Computed values

r²SCAN gives DyRhIn (P6̄2m) (remark: metallic, and in good metals electrons carry most of the heat) a bulk over shear modulus of 3.39, a longitudinal sound speed of 3.88 km/s, a transverse sound speed of 1.78 km/s, a mean sound speed of 2.01 km/s, a Debye temperature of 217 K and a minimum lattice thermal conductivity of 0.55 W/(m K).

r²SCAN predicts that CaAg₂O₄ (I4₁/a) has a bulk over shear modulus of 2.26, a longitudinal sound speed of 5.43 km/s, a transverse sound speed of 2.87 km/s, a mean sound speed of 3.21 km/s, a Debye temperature of 410 K and a minimum lattice thermal conductivity of 1.1 W/(m K).

r²SCAN gives ErCdGa (P6̄2m) (remark: metallic, and in good metals electrons carry most of the heat) a bulk over shear modulus of 1.38, a longitudinal sound speed of 4.13 km/s, a transverse sound speed of 2.51 km/s, a mean sound speed of 2.77 km/s, a Debye temperature of 297 K and a minimum lattice thermal conductivity of 0.66 W/(m K).

r²SCAN gives Ti₆SiBi₂ (P6̄2m) (remark: metallic, and in good metals electrons carry most of the heat) a bulk over shear modulus of 2.01, a longitudinal sound speed of 4.96 km/s, a transverse sound speed of 2.71 km/s, a mean sound speed of 3.03 km/s, a Debye temperature of 340 K and a minimum lattice thermal conductivity of 0.82 W/(m K).

r2SCAN+U predicts that CrSnTaO6 (P-31c) has a bulk over shear modulus of 1.86, a longitudinal sound speed of 6.78 km/s, a transverse sound speed of 3.79 km/s, a mean sound speed of 4.22 km/s, a Debye temperature of 563 K and a minimum lattice thermal conductivity of 1.6 W/(m K).

r²SCAN gives Ca₆PN₂ (C2/m) (remark: metallic, and in good metals electrons carry most of the heat) a bulk over shear modulus of 1.57, a longitudinal sound speed of 6.17 km/s, a transverse sound speed of 3.62 km/s, a mean sound speed of 4.01 km/s, a Debye temperature of 412 K and a minimum lattice thermal conductivity of 0.89 W/(m K).

r²SCAN predicts that Sr₃Au₄In₄ (Immm) (remark: metallic, and in good metals electrons carry most of the heat) has a bulk over shear modulus of 2.63, a longitudinal sound speed of 3.19 km/s, a transverse sound speed of 1.60 km/s, a mean sound speed of 1.80 km/s, a Debye temperature of 182 K and a minimum lattice thermal conductivity of 0.41 W/(m K).

r²SCAN predicts that K₄PbU₃O₁₂ (Im3̄m) has a bulk over shear modulus of 2.37, a longitudinal sound speed of 5.07 km/s, a transverse sound speed of 2.64 km/s, a mean sound speed of 2.95 km/s, a Debye temperature of 344 K and a minimum lattice thermal conductivity of 0.88 W/(m K).

r²SCAN gives HfTaPt4 (C2/m) (remark: metallic, and in good metals electrons carry most of the heat) a bulk over shear modulus of 2.83, a longitudinal sound speed of 4.27 km/s, a transverse sound speed of 2.09 km/s, a mean sound speed of 2.35 km/s, a Debye temperature of 274 K and a minimum lattice thermal conductivity of 0.72 W/(m K).

r²SCAN predicts that HfZr₂Fe₂Pd₂As₄ (Pm) (remark: metallic, and in good metals electrons carry most of the heat) has a bulk over shear modulus of 2.04, a longitudinal sound speed of 4.90 km/s, a transverse sound speed of 2.67 km/s, a mean sound speed of 2.97 km/s, a Debye temperature of 341 K and a minimum lattice thermal conductivity of 0.84 W/(m K).

r2SCAN+U gives CaCr₂(P₂O₇)₂ (P1) a bulk over shear modulus of 1.55, a longitudinal sound speed of 7.10 km/s, a transverse sound speed of 4.18 km/s, a mean sound speed of 4.63 km/s, a Debye temperature of 607 K and a minimum lattice thermal conductivity of 1.7 W/(m K).

r²SCAN predicts that CaNbSi₂O₇ (C2) has a bulk over shear modulus of 2.47, a longitudinal sound speed of 7.95 km/s, a transverse sound speed of 4.08 km/s, a mean sound speed of 4.57 km/s, a Debye temperature of 592 K and a minimum lattice thermal conductivity of 1.7 W/(m K).

r2SCAN+rVV10 predicts that Ag₂HgGeTe₄ (I4̄2m) has a bulk over shear modulus of 3.47, a longitudinal sound speed of 3.10 km/s, a transverse sound speed of 1.42 km/s, a mean sound speed of 1.60 km/s, a Debye temperature of 150 K and a minimum lattice thermal conductivity of 0.33 W/(m K).

r²SCAN gives LaScRuO₆ (P312) a bulk over shear modulus of 2.87, a longitudinal sound speed of 6.22 km/s, a transverse sound speed of 3.03 km/s, a mean sound speed of 3.41 km/s, a Debye temperature of 423 K and a minimum lattice thermal conductivity of 1.2 W/(m K).

r²SCAN gives AlRu2O6 (P321) a bulk over shear modulus of 1.85, a longitudinal sound speed of 8.34 km/s, a transverse sound speed of 4.68 km/s, a mean sound speed of 5.20 km/s, a Debye temperature of 724 K and a minimum lattice thermal conductivity of 2.1 W/(m K).

r²SCAN gives Ni₆Pt (C2/m) (remark: metallic, and in good metals electrons carry most of the heat) a bulk over shear modulus of 2.19, a longitudinal sound speed of 5.48 km/s, a transverse sound speed of 2.92 km/s, a mean sound speed of 3.26 km/s, a Debye temperature of 432 K and a minimum lattice thermal conductivity of 1.2 W/(m K).

r²SCAN gives Sc₄HfAl₅ (P4/mmm) (remark: metallic, and in good metals electrons carry most of the heat) a bulk over shear modulus of 1.67, a longitudinal sound speed of 6.09 km/s, a transverse sound speed of 3.52 km/s, a mean sound speed of 3.90 km/s, a Debye temperature of 434 K and a minimum lattice thermal conductivity of 1.0 W/(m K).

r²SCAN gives Y₂Rh₆C (Fm3̄m) (remark: metallic, and in good metals electrons carry most of the heat) a bulk over shear modulus of 2.23, a longitudinal sound speed of 5.56 km/s, a transverse sound speed of 2.94 km/s, a mean sound speed of 3.29 km/s, a Debye temperature of 397 K and a minimum lattice thermal conductivity of 1.0 W/(m K).

r²SCAN gives Y₄ScAs₅ (I4/m) (remark: metallic, and in good metals electrons carry most of the heat) a bulk over shear modulus of 1.45, a longitudinal sound speed of 5.43 km/s, a transverse sound speed of 3.25 km/s, a mean sound speed of 3.60 km/s, a Debye temperature of 372 K and a minimum lattice thermal conductivity of 0.80 W/(m K).

r2SCAN+rVV10 gives Cs₂UO₂Br₄ (P2₁/c) a bulk over shear modulus of 2.47, a longitudinal sound speed of 2.19 km/s, a transverse sound speed of 1.13 km/s, a mean sound speed of 1.26 km/s, a Debye temperature of 117 K and a minimum lattice thermal conductivity of 0.24 W/(m K).

r²SCAN gives Pt₃Sb₂ (Ibam) (remark: metallic, and in good metals electrons carry most of the heat) a bulk over shear modulus of 5.88, a longitudinal sound speed of 3.59 km/s, a transverse sound speed of 1.34 km/s, a mean sound speed of 1.52 km/s, a Debye temperature of 168 K and a minimum lattice thermal conductivity of 0.48 W/(m K).

r²SCAN predicts that YPdSn (Pnma) (remark: metallic, and in good metals electrons carry most of the heat) has a bulk over shear modulus of 2.36, a longitudinal sound speed of 4.46 km/s, a transverse sound speed of 2.32 km/s, a mean sound speed of 2.60 km/s, a Debye temperature of 276 K and a minimum lattice thermal conductivity of 0.64 W/(m K).

r²SCAN predicts that Ba₆Ir₂Au (P3̄1m) (remark: metallic, and in good metals electrons carry most of the heat) has a bulk over shear modulus of 2.38, a longitudinal sound speed of 2.35 km/s, a transverse sound speed of 1.22 km/s, a mean sound speed of 1.36 km/s, a Debye temperature of 115 K and a minimum lattice thermal conductivity of 0.21 W/(m K).

r²SCAN predicts that HfPtIn (P-62m) (remark: metallic, and in good metals electrons carry most of the heat) has a bulk over shear modulus of 2.31, a longitudinal sound speed of 4.25 km/s, a transverse sound speed of 2.22 km/s, a mean sound speed of 2.49 km/s, a Debye temperature of 277 K and a minimum lattice thermal conductivity of 0.67 W/(m K).